Simulation summary

Formula & System & Method & Remark & Result \\
\hline
model SiOCH: methylated a-SiO2, 2.8 Si-CH3 nm⁻², 1.4 OH nm⁻² & MoO2Br2 adsorbed, surface cell area 1.45 nm² & transition-state theory on r2SCAN+rVV10 & not checked against measurements; one patch of a glass that a learned potential made; the slab may have a lower form & molecular desorption activation energy from the local Arrhenius slope at 250 °C 0.59 eV; log10 of the frequency factor for molecular desorption in s⁻¹ at 250 °C 17.5; 150 °C rate constant for desorption as the intact molecule, as log10(k/s⁻¹) 10.4; 250 °C rate constant for desorption as the intact molecule, as log10(k/s⁻¹) 11.8; 350 °C rate constant for desorption as the intact molecule, as log10(k/s⁻¹) 12.7 \\
NH2/NH-terminated amorphous Si3N4 (4.3 NH2/nm², 4.3 NH/nm²) & CF3C2H4SH adsorbed, surface cell area 1.16 nm² & transition-state theory on r2SCAN+rVV10 & not checked against measurements; one patch of a glass that a learned potential made; the slab has a lower form & molecular desorption activation energy from the local Arrhenius slope at 250 °C 0.69 eV; log10 of the frequency factor for molecular desorption in s⁻¹ at 250 °C 17.6; 150 °C rate constant for desorption as the intact molecule, as log10(k/s⁻¹) 9.3; 250 °C rate constant for desorption as the intact molecule, as log10(k/s⁻¹) 10.9; 350 °C rate constant for desorption as the intact molecule, as log10(k/s⁻¹) 12.0; 450 °C rate constant for desorption as the intact molecule, as log10(k/s⁻¹) 12.7 \\
pristine TiN(100) & tetrakis(dimethylamido)hafnium adsorbed on a full inhibitor layer of 3-hexyne (bound by hexyne → C6H9* + ½ H2; 2.8 per nm²), less one molecule per cell,, surface cell area 1.78 nm² & transition-state theory on optB88-vdW//r2SCAN+rVV10 & not checked against measurements; its electronic state is in doubt; with estimated vibrations & molecular desorption activation energy from the local Arrhenius slope at 250 °C 1.12 eV; 150 °C rate constant for desorption as the intact molecule, as log10(k/s⁻¹) 5.7; 250 °C rate constant for desorption as the intact molecule, as log10(k/s⁻¹) 8.3; 350 °C rate constant for desorption as the intact molecule, as log10(k/s⁻¹) 10.0 \\
amorphous Al2O3 with 7.2 OH per nm² & Mo(C6H6)2 adsorbed on a full inhibitor layer of aniline (bound by aniline + OH* → C6H6N* + H2O; 4.5 per nm²), 1.11 nm² cell & transition-state theory on optB88-vdW//r2SCAN+rVV10 & not checked against measurements; a structure isn't fully relaxed; one patch of a glass that a learned potential made; the slab has a lower form; with estimated vibrations & molecular desorption activation energy from the local Arrhenius slope at 250 °C 0.61 eV; 150 °C rate constant for desorption as the intact molecule, as log10(k/s⁻¹) 9.1; 250 °C rate constant for desorption as the intact molecule, as log10(k/s⁻¹) 10.6; 350 °C rate constant for desorption as the intact molecule, as log10(k/s⁻¹) 11.5 \\
a-HfO2 with a surface OH coverage of 6.7 per nm² & tricarbonyl(1,3-cyclohexadiene)ruthenium adsorbed, surface cell area 1.19 nm² & transition-state theory on r2SCAN+rVV10 & not checked against measurements; one patch of a glass that a learned potential made & molecular desorption activation energy from the local Arrhenius slope at 250 °C 0.94 eV; log10 of the frequency factor for molecular desorption in s⁻¹ at 250 °C 17.9; 150 °C rate constant for desorption as the intact molecule, as log10(k/s⁻¹) 6.7; 250 °C rate constant for desorption as the intact molecule, as log10(k/s⁻¹) 8.9; 350 °C rate constant for desorption as the intact molecule, as log10(k/s⁻¹) 10.3; 450 °C rate constant for desorption as the intact molecule, as log10(k/s⁻¹) 11.3 \\
bare (110) face of molybdenum & MoOCl4 adsorbed on a full inhibitor layer of acetic acid (bound by AcOH → C2H3O* + O* + ½ H2; 3.9 per nm²), surface cell area 1.54 nm² & transition-state theory on optB88-vdW//r2SCAN+rVV10 & not checked against measurements; with estimated vibrations & molecular desorption activation energy from the local Arrhenius slope at 400 °C 1.68 eV; 250 °C rate constant for desorption as the intact molecule, as log10(k/s⁻¹) 1.3; 400 °C rate constant for desorption as the intact molecule, as log10(k/s⁻¹) 5.0; 550 °C rate constant for desorption as the intact molecule, as log10(k/s⁻¹) 7.3 \\
bare (110) face of tungsten & triethylaluminium adsorbed, surface cell area 1.13 nm² & transition-state theory on r2SCAN+rVV10 & a lower, reacted state exists & molecular desorption activation energy from the local Arrhenius slope at 250 °C 2.74 eV; log10 of the frequency factor for molecular desorption in s⁻¹ at 250 °C 20.1; 150 °C rate constant for desorption as the intact molecule, as log10(k/s⁻¹) -12.6; 250 °C rate constant for desorption as the intact molecule, as log10(k/s⁻¹) -6.3; 350 °C rate constant for desorption as the intact molecule, as log10(k/s⁻¹) -2.1; 450 °C rate constant for desorption as the intact molecule, as log10(k/s⁻¹) 0.9 \\
bare (0001) face of ruthenium & HfCl4 adsorbed on a full inhibitor layer of trimethoxy(propyl)silane (bound by Si(nPr)(OMe)3 → SiC6H15O3* + ½ H2; 1.9 per nm²), less one molecule per cell,, surface cell area 1.57 nm² & transition-state theory on rev-vdW-DF2//r2SCAN+rVV10 & not checked against measurements; with estimated vibrations & molecular desorption activation energy from the local Arrhenius slope at 250 °C 2.70 eV; 150 °C rate constant for desorption as the intact molecule, as log10(k/s⁻¹) -14.5; 250 °C rate constant for desorption as the intact molecule, as log10(k/s⁻¹) -8.4; 350 °C rate constant for desorption as the intact molecule, as log10(k/s⁻¹) -4.2 \\
bare Co(0001) & HfI4 adsorbed, 0.84 nm² cell & transition-state theory on rev-vdW-DF2//r2SCAN+rVV10 & this method missed its lab check on desorption & molecular desorption activation energy from the local Arrhenius slope at 250 °C 3.90 eV; 150 °C rate constant for desorption as the intact molecule, as log10(k/s⁻¹) -29.1; 250 °C rate constant for desorption as the intact molecule, as log10(k/s⁻¹) -20.2; 350 °C rate constant for desorption as the intact molecule, as log10(k/s⁻¹) -14.2; 450 °C rate constant for desorption as the intact molecule, as log10(k/s⁻¹) -9.8 \\
monoclinic ZrO2(-111), hydroxylated (4.5 bridging OH per nm²) & tetrakis(dimethylamido)hafnium adsorbed on a full inhibitor layer of butanal (bound by butanal + H* → C4H9O*; 3.0 per nm²), surface cell area 1.33 nm² & transition-state theory on optB88-vdW//r2SCAN+rVV10 & not checked against measurements; with estimated vibrations & molecular desorption activation energy from the local Arrhenius slope at 250 °C 0.93 eV; 150 °C rate constant for desorption as the intact molecule, as log10(k/s⁻¹) 8.0; 250 °C rate constant for desorption as the intact molecule, as log10(k/s⁻¹) 10.2; 350 °C rate constant for desorption as the intact molecule, as log10(k/s⁻¹) 11.6 \\
amorphous WO3 with 4.1 OH per nm² (a model of tungsten's native oxide) & MoO2Cl2 adsorbed on a full inhibitor layer of butanethiol (bound by BuSH + OH* → C4H9S* + H2O; 4.1 per nm²), less one molecule per cell,, 1.46 nm² cell & transition-state theory on HSE06-D3(BJ)//r2SCAN+rVV10 & not checked against measurements; one patch of a glass that a learned potential made; with estimated vibrations & molecular desorption activation energy from the local Arrhenius slope at 400 °C 0.99 eV; 250 °C rate constant for desorption as the intact molecule, as log10(k/s⁻¹) 8.4; 400 °C rate constant for desorption as the intact molecule, as log10(k/s⁻¹) 10.6; 550 °C rate constant for desorption as the intact molecule, as log10(k/s⁻¹) 11.9 \\
a-TiO2 with a surface OH coverage of 4.1 per nm² & Mo(CO)6 adsorbed, surface cell area 1.46 nm² & transition-state theory on optB88-vdW//r2SCAN+rVV10 & not checked against measurements; one patch of a glass that a learned potential made & molecular desorption activation energy from the local Arrhenius slope at 250 °C 0.73 eV; 150 °C rate constant for desorption as the intact molecule, as log10(k/s⁻¹) 8.2; 250 °C rate constant for desorption as the intact molecule, as log10(k/s⁻¹) 9.9; 350 °C rate constant for desorption as the intact molecule, as log10(k/s⁻¹) 11.0; 450 °C rate constant for desorption as the intact molecule, as log10(k/s⁻¹) 11.7 \\